Au substituting for Pt in Ti3Pt (Pm-3n) (1 in 8) was studied in r²SCAN-L, where its electronic density of states near the Fermi level (within about 0.4 eV) equals 1.230 states/eV per atom.

Sc4PAsBi2 (P2/m) was studied in DFT-LDA, where its electronic density of states near the Fermi level (within about 0.4 eV) equals 0.335 states/eV per atom.

TmPtP (P-6m2) was studied in GGA-PBEsol (remark: doubtful), where its electronic density of states near the Fermi level (within about 0.4 eV) equals 2.681 states/eV per atom.

Within HSE, Cu_Au (3-fold site) in Sr3Au4Al2 (C2/m) (1 in 12) is found to have an electronic density of states near the Fermi level (within about 0.4 eV) of 0.443 states/eV per atom.

Within GGA-PBEsol, Y3Cu2Ga7 (R-3m) is found to have an electronic density of states near the Fermi level (within about 0.4 eV) of 0.341 states/eV per atom.

Within r²SCAN, Nb substituting for Mo in Ba2CoMoO6 (Fm-3m) (1 in 4) is found to have an electronic density of states near the Fermi level (within about 0.4 eV) of 0.274 states/eV per atom, a spin polarization near E_F of -99.74 %, a M_tot per cell of 13 μB and a maximum local spin moment of 2.834 μB.

Within GGA-PBEsol, Au_Ag (14-fold site) in La4PdAg3 (P4/mmm) (1 in 12) is found to have an electronic density of states near the Fermi level (within about 0.4 eV) of 0.999 states/eV per atom.

Within optB88-vdW, a neutral Mo vacancy in MoSi3C4 (Pmm2) (32-atom cell) is found to have an electronic density of states near the Fermi level (within about 0.4 eV) of 0.286 states/eV per atom.